Calculated properties

Si3N4 on polar Al0.25Ga0.75N surfaces, N atom (bonded to 1 Si at 1.90 Å and 3 Ga at 1.97 to 2.12 Å; 5.1 Å from the defect's centre; 0.6 Å into the Al0.25Ga0.75N from the interface at the N face (000-1) of Al0.25Ga0.75N) at an N vacancy (charge +1; 1.4 Å into the amorphous Si3N4 from the interface at the N face (000-1) of Al0.25Ga0.75N) in a stack / HSE06 ΔSCF (remark: atoms' shifts narrowly missed their lab check; one small model of the interface; atoms move off their sites) / N 1s binding energy shift referenced to the average in the interior of defect-free Al0.25Ga0.75N: 0.98 eV
hydroxylated α-cristobalite SiO2(101) (single silanols, 4.9 OH/nm²), N atom (in NH2; bonded to 2 H, and to O of the surface; accepting an H bond from O, donating an H bond to O) of reacted NH (turned into NH2 (with H from the slab, on O)), coverage 0.61 per nm² / r2SCAN ΔSCF on r2SCAN+rVV10 geometries (remark: not checked against measurements; other products may be lower) / N 1s binding energy shift relative to N bonded to 3 H in gas-phase NH3: 1.33 eV / N 1s CLS in the initial-state approximation, relative to N bonded to 3 H in an isolated NH3 molecule: 3.03 eV / N 1s final-state shift (screening part only) vs. N bonded to 3 H in NH3(g): -1.70 eV